DFT results

| compound | space group | theory | remark | ω_max(Γ) [cm-1] |
|---|---|---|---|---|
| CoNiCu | I4mm | EAM (force field) | without LO-TO splitting | 270 |